{"formula": "Ge2 Si1 Sn1", "sg": "C2/m", "xc": "DFT-r2SCAN", "calculated direct band gap [eV]": 0.295}
{"formula": "Ca2 La1 Nb1 O6", "sg": "C2/m", "xc": "DFT-HSE06", "calculated direct band gap [eV]": 4.691}
{"formula": "33R-SiC", "sg": "R3m", "case": "+1% biaxial strain in the (11-20) plane, other dimensions held", "xc": "DFT-PBEsol", "calculated direct band gap [eV]": 2.970, "experimental value": "unstrained SiC (3C, F-43m): smallest direct gap 6.0 eV (298 K)"}
{"formula": "Cu2 La1 Lu1 O2 Se2", "sg": "P4mm", "case": "uniaxial strain ε = -0.8% along [100]", "xc": "PBEsol+D3(BJ)", "calculated direct band gap [eV]": 0.931}
{"formula": "Pt1 S2", "sg": "R-3m", "xc": "rev-vdW-DF2", "calculated direct band gap [eV]": 0.855}
{"formula": "Al2 In2 P1 Sb3", "sg": "Pmm2", "xc": "DFT-HSE06", "calculated direct band gap [eV]": 1.022}
{"formula": "CaH4O2BrCl", "sg": "Imm2", "xc": "DFT-PBEsol", "calculated direct band gap [eV]": 5.048}
{"formula": "Mo1 Se1 Te1", "sg": "R3m", "case": "biaxially strained by +1.5% in the (0001) plane", "xc": "HSE12", "calculated direct band gap [eV]": 1.702}